Simulation summary

Q: What does r2SCAN+rVV10 give for the band of the C-C stretch of CH bonded to two C and Ru (mixed with the bend of CH bonded to two C and Ru; scissor of CH2 bonded to two C; the higher in wavenumber of 2 such; one mode per cell) at the reacting site after the step Ru(chd)(CO)3 → Ru(chd)(CO)2* + CO (chd = 1,3-cyclohexadiene) on SiO2(101) (α-cristobalite, 4.9 single silanols/nm²) (1.6 nm² surface cell) (remark: such values missed their lab check in r2SCAN+rVV10; the product may have lower forms)?
A: The harm. freq. is 1469 cm-1.

Q: What does r2SCAN+rVV10 give for the band of the scissor of CH2 bonded to C and N (mixed with the antisymmetric deformation of CH3 bonded to C; 3 modes per cell) at the reacting site after the step Si-H* + Hf(NEt2)4 → Si-Hf(NEt2)3* + HNEt2 on hydrogen-terminated silicon (100)-(2×1) with one hydrogen atom at each end of every dimer (1.2 nm² surface cell) (remark: the product may have lower forms)?
A: The intensity-weighted mean harmonic frequency is 1496 cm-1 and the harmonic freq. (deuterated, H → D) is 1104 cm-1.